Task: estimate the r2SCAN result for Pd3Ag4 intermetallic in Immm.
Answer: volume 16.2 Å³ per atom

Task: estimate the PBEsol result for ordered PbSnSe0.5Te1.5 in Cmmm.
Answer: volume 31.1 Å³ per atom

Q: What does PBEsol give for Ba2NiGe (barium nickel germanide) in R3m?
A: The volume is 34.4 Å³ per atom.

Task: estimate the SevenNet-0 (machine-learned potential) result for Zr4SnPN2 in P-6m2.
Answer: volume 16.5 Å³ per atom

Task: estimate the r2SCAN result for La6Ru6Zn2Cd intermetallic in Immm.
Answer: volume 22.1 Å³ per atom

Task: estimate the r2SCAN result for C2 Ge3 in Imm2.
Answer: volume 13.7 Å³ per atom

Q: What does r2SCAN give for HoPdBi intermetallic in F-43m?
A: The volume is 25.3 Å³ per atom.

Task: estimate the PBEsol result for ZrCoNiZn intermetallic in F-43m.
Answer: volume 13.4 Å³ per atom